Al<sub>2</sub>Mg<sub>6</sub>Sr (space group P4/mmm) by PBEsol (remark: without LO-TO splitting) → maximum zone-center phonon frequency (no LO-TO splitting) 324 1/cm